First-principles data

Pb2 S2 Sn1 Te1 (space group P3m1, #156) by PET-MAD-S 1.6 (machine-learned potential) → volume 28.7 Å³/atom